With optB88-vdW, we obtain for tetragonal MoSrF6 (space group I4/m, no. 87) (ε_[110] = +2%, uniaxial) a magnetization M of 0.25 μB per atom.

Calculations on tetragonal MnRb2I4 (space group I4/mmm, no. 139) with M06-SX yield a magnetization M of 0.00 μB per atom.

Calculations on orthorhombic MnFe3B2 (space group Fmm2, no. 42) with HSE06 yield a magnetization M of 1.86 μB per atom.

With HSE06, we obtain for FeCoGa2 (space group C2/m) (remark: doubtful: it relaxed to a cell whose proportions differ from the given one's by over 8%) a magnetization M of 0.92 μB per atom.

Calculations on BaMnPF (space group P4/nmm) with PBEsol yield a magnetization M of 0.35 μB per atom.

With HSE06, we obtain for tetragonal TaZrVO6 (space group P42nm, no. 102) a magnetization M of 0.22 μB per atom.

With PBEsol, we obtain for orthorhombic CuCo3Pr2B4 (space group C222, no. 21) a magnetization M of 0.43 μB per atom.

Calculations on LiVI3 (space group P63/mmc) with PBEsol (remark: not the ground state) yield a magnetization M of 0.60 μB per atom.

With rSCAN, we obtain for tetragonal PVO4 (space group I41/amd, no. 141) a magnetization M of 0.33 μB per atom.

Calculations on triclinic RuLaCa2O6 (space group P-1, no. 2) (at the lattice parameters of Ba2LaRuO6) with PBEsol yield a magnetization M of 0.30 μB per atom.

With HSE06, we obtain for monoclinic Co5Ni (space group P2/m, no. 10) a magnetization M of 1.80 μB per atom.

In the lab, unstrained Co2FeAl (Fm-3m) shows a saturation moment per atom of 1.38 μB. Calculations on Co2FeAl (space group Fm-3m) (+0.75% uniaxial strain along [111]) with r2SCAN yield a magnetization M of 1.25 μB per atom.

Experimentally, Mn3Ge (D0_22, I4/mmm) has a saturation moment per atom of 0.23 μB (298 K, composition Mn3.4Ge). Calculations on Cu3Au-type Mn3Ge with HSE06 yield a magnetization M of 3.21 μB per atom.

With PBEsol+SOC, we obtain for trigonal VHfBr6 (space group P-31m, no. 162) a magnetization M of 0.00 μB per atom.

Calculations on hexagonal VMoTe4 (space group P-6m2, no. 187) with PBEsol yield a magnetization M of 0.16 μB per atom.

With r2SCAN+rVV10, we obtain for tetragonal Pt8Co (space group I4/mmm, no. 139) (+1.5% equibiaxial strain in (001), other strain components zero) a magnetization M of 0.47 μB per atom.